DFT results

We ran HISS on a sheet of GaS2 (P-1) (1 layer) and found that its ionization potential is 6.09 eV. We ran SG4 on the (010) surface plane of HgK2Te2 (No. 12) (14.1 Å thick) and found that its ionization potential is 4.58 eV. We ran DFT-r2SCAN on the (100) surface plane of FeSrBa2O6 (No. 87) (8.8 Å thick) and found that its ionization potential is 4.48 eV. When the (001) surface plane of CdBaO2 (No. 62) (17.9 Å thick) is calculated with HSE03, the ionization potential is 5.91 eV. We ran r2SCAN+rVV10 on the (100) surface plane of CuCsF3 (No. 127) (9.7 Å thick) and found that its ionization potential is 6.56 eV. When the (100) surface plane of Ag2Cs3Cl3Br2 (No. 139) (7.7 Å thick) is calculated with BEEF-vdW, the ionization potential is 5.32 eV. We ran rev-vdW-DF2 on an atomically thin sheet of GeBiSbTe4 (No. 6) (1-layer) (remark: doubtful) and found that its ionization potential is 5.36 eV. We ran DFT-HSE06 on the (010) surface of BaAg2GeS4 (I222) (10.3 Å film) and found that its ionization potential is 5.88 eV.